Calculated properties

r2SCAN+SOC + Boltzmann transport with a constant mean free path gives the Ni-Ga compound Ni2Ga3 (P-3m1, #164) (r2SCAN-relaxed structure) (remark: the same calculation in r2SCAN missed its lab check) a single-band carrier concentration at 295 K from the absolute value of the mean RH of 2.86 ×10²² cm⁻³ and a μH/λ at 295 K (mean free path λ in nm) of 1.64 cm²/(V s).
r2SCAN+SOC + Boltzmann transport with a constant mean free path gives GeP3 (R-3m) (r2SCAN structure) (remark: the same calculation in r2SCAN missed its lab check) a single-band carrier concentration at 295 K from the absolute value of the mean RH of 2.81 ×10²² cm⁻³ and a μH/λ at 295 K (mean free path λ in nm) of 1.01 cm²/(V s).